First-principles data

Sr(ClO₂)₂ (strontium chlorite) [Ccce, no. 68] / r2SCAN, of the electrons alone, at long wavelengths / birefringence: 0.086 / refractive index: 1.708
RbTlI₂Br₂ [I4mm, no. 107] / r²SCAN / static dielectric constant: 12.8
ferroelectric LiTaO3 [R3c] / r²SCAN / net magnetic moment: 0.00 μB per atom
Zn₂Ge₂AsP₃ [Fmm2, no. 42] / r2SCAN+D4 / net magnetic moment: 0.00 μB per atom
intermetallic La₃Sc [Pm3̄m, no. 221] / PBEsol, at 300 K with vibrations / volume at 300 K with vibrations by PBEsol: 31.55 Å³ per atom
ThSi2-type yttrium disilicide / GGA-PBEsol / logarithmic mean energy of the phonons that couple: 15.8 meV / London penetration depth without defects: 47 nm / coherence length without defects: 118 nm / spread of the superconducting gap over the Fermi surface: 25 % / product of λ and the phonons' mean square energy: 434 meV²
SnS (tin monosulfide) [P6₃mc, no. 186] / HSE / calculated band gap: 0.75 eV [measured: SnS (herzenbergite, Pnma): band gap 1.1 eV (indirect)]
intermetallic BaSrPb [Pnma, no. 62] / HSE / net magnetic moment: 0.00 μB per atom
lithium strontium nitride (LiSrN) [P4₂/mmc, no. 131] / r2SCAN, of the electrons alone, at long wavelengths / birefringence: 0.226 / refractive index: 2.416
molybdenum aluminum silicide (Mo₂AlSi₃) [C2, no. 5] / r²SCAN / volume: 13.8 Å³ per atom
W₃SiP₂ [Amm2, no. 38] / r²SCAN / net magnetic moment: 0.00 μB per atom
LiYbSb [Pnma] / r²SCAN / net magnetic moment: 0.00 μB per atom
orthorhombic lanthanum lutetium oxide / r²SCAN / bulk modulus: 155 GPa
Hg₃InSe₄Br [P1, no. 1] / r2SCAN+rVV10 / net magnetic moment: 0.00 μB per atom
radium copper selenide (Ra₂CuSe) [P3m1, no. 156] / r²SCAN / net magnetic moment: 0.00 μB per atom
Ba₈CaTe₃O₁₈ [P2₁/c, no. 14] / r2SCAN, of the electrons alone, at long wavelengths / refractive index: 1.940 / birefringence: 0.021
HgICl [I4̄m2, no. 119] / HSE06+D3 / calculated least direct gap: 3.56 eV / density: 5.88 g/cm³
cesium mercury scandium chloride (CsHg₂ScCl₆) [I4̄m2, no. 119] / HISS / calculated band gap by HISS: 3.24 eV / calculated excess of the least direct gap over the band gap by HISS: 0.00 eV
BrCl (bromine monochloride) [Cmcm, no. 63] / r2SCAN+D4 / density: 3.27 g/cm³ / energy above competing phases: -10 meV/atom
NASICON-type NaTi₂(AsO₄)₃ / HSE / calculated least direct gap: 4.33 eV
alpha-magnesium hydride / r2SCAN+rVV10 / formation energy: -0.28 eV per atom [measured: formation enthalpy -74.5 kJ/mol (rutile type, 298 K)]
AlGeTe₃ [C2/m, no. 12] / r2SCAN+D4 / net magnetic moment: 0.00 μB per atom
orthorhombic thallium iodide / HSE06 with spin-orbit coupling where it matters / mean electron effective mass: 0.39 electron masses
SrLaAlSnO₆ [R3, no. 146] / HSE / calculated least direct gap: 5.64 eV / density: 6.48 g/cm³ / energy above competing phases: 41 meV/atom